Calculated properties

## WTiSe4 [P-6m2], neutral Se vacancy (next to 3 W), 24-atom cell
rev-vdW-DF2 results
electronic DOS in a window of about ±0.4 eV centered on the Fermi energy: 0.391 states/eV per atom

## WSeS (tungsten sulfoselenide) [C2/m], sheet, 2 layers
PBE results
electron affinity χ: 3.69 eV

## Si2CGe [Pmc21], neutral Ge-on-Si antisite (site 1 of 2), 32-atom cell
PBEsol results
electronic DOS in a window of about ±0.4 eV centered on the Fermi energy: 0.104 states/eV per atom

## cassiterite (stannic oxide), (001) facet, 8.0 Å film
r2SCAN results
electron affinity χ: 5.73 eV
expt.: SnO2 (P42/mnm): electron affinity 4.45 eV